First-principles data

We ran LAK on r2SCAN geometries on an O atom (bonded to 3 Ga; 2.72 Å from the defect) at an O vacancy holding two H (charge +2; as one H on metal and a hydroxyl; the missing O was bonded to 3 Ga; nearest metals Ga at 1.8 Å, Ga at 1.9 Å, Ga at 2.3 Å, Ga at 3.0 Å and Ga at 3.7 Å) in a-Ga2O3 (remark: such values missed their lab check; a learned potential made the glass) and found that its quadrupole coupling C_Q of ¹⁷O is 4.44 MHz. We ran r2SCAN+rVV10 on the band of the symmetric Si-C stretch of CH3 bonded to Si (mixed with the symmetric Si-O stretch of O bonded to two Si; motion of the slab's own bonds; one mode per cell) at the reacting site after the step O-H* + SiMe3(OEt) → O-SiMe3* + EtOH on a-SiO2 (4.1 OH/nm²) (cell area 1.5 nm²) (remark: such values missed their lab check in r2SCAN+rVV10; one small patch, and a learned potential made the glass; the product may have lower forms; less sure, as it couples to atoms that were held) and found that its harmonic wavenumber is 599 cm-1 and its harmonic wavenumber with D in place of H is 547 cm-1. We ran HSE06 on r2SCAN geometries on an O atom (bonded to 1 In, 2 Ga and 1 Zn; 3.86 Å from the defect) at interstitial H (charge -1; as H on metal; nearest metals Ga at 1.7 Å, Ga at 1.9 Å, Ga at 2.8 Å, Ga at 2.9 Å and In at 3.3 Å) in amorphous In-Ga-Zn oxide (In:Ga:Zn = 3:2:1) (remark: such values missed their lab check; a learned potential made the glass; usually not the lowest form at this charge) and found that its quadrupole coupling C_Q of ¹⁷O is -2.87 MHz. When Nb_Hf-Si_Hf in monoclinic hafnium(IV) oxide [#14] (total magnetic moment 1 μB for q = -2 and 2 μB for q = -3) is calculated with r2SCAN meta-GGA (remark: may be a broken-symmetry spin state; the pair isn't bound at some charges; from an extrapolated curve; such barriers missed their lab check, and real ones can be far lower), the Marcus capture barrier (electron capture at charge -2) is 0.19 eV.